1. TiSn3O8 (space group C222, orthorhombic): PET-OMat-S+D3(BJ) (machine-learned potential) mean lattice thermal conductivity at 300 K 9.929 W/(m K), mean lattice thermal conductivity at 300 K with a single isotope of each element 10.04 W/(m K)
2. FeCoSi2 (space group P4/mmm, tetragonal): HSE06 density of states within about 0.2 eV of the Fermi level 0.251 states/eV per atom, spin polarisation near the Fermi level 38.31 %, shear modulus (Hill average) 76.56 GPa, Young's modulus (Hill average) 205.9 GPa, elastic constant C11 353.2 GPa, elastic constant C12 197.3 GPa
3. LaAgSi (space group I41md): HSE06 (remark: without LO-TO splitting) highest zone-center phonon frequency 291 cm⁻¹
4. TaVCu6Zn4 (space group I4/mmm, tetragonal), at 10 GPa: MACE-MPA-0 (machine-learned potential) lowest optical phonon at the zone centre (negative if imaginary) 87.33 cm⁻¹